DFT results

rhombohedral Ru5Ni2 (11-20) surface (space group R-3m, rhombohedral), film thickness 5.3 Å / HSE03 / work function 4.6 eV
ScAuZnAl, (110) thin film, ≈9-Å-thick layer / r2SCAN meta-GGA / work function 4.2 eV
rhombohedral AuSb (11-20) surface (space group R-3m, rhombohedral), film thickness 6.1 Å / r2SCAN meta-GGA / work function 4.7 eV
tetragonal Hf5Ru4Co (101) surface (space group P4/mmm, tetragonal), film thickness 12.5 Å / GGA-PBEsol / work function 3.7 eV
orthorhombic TaNbCo (110) surface (space group Fmmm, orthorhombic), film thickness 4.3 Å / r2SCAN meta-GGA / work function 4.1 eV
tetragonal Hf4TiZn5 (101) surface (space group P4/mmm, tetragonal), film thickness 6.3 Å / r2SCAN meta-GGA / work function 4.2 eV
NbFe4Pt5 (space group P4/mmm), (110) surface, 7.7 Å film / r2SCAN meta-GGA / work function 4.8 eV
trigonal Mg2Pd3Sb (11-20) surface (space group P-3m1, trigonal), film thickness 6.8 Å / r2SCAN meta-GGA / work function 4.4 eV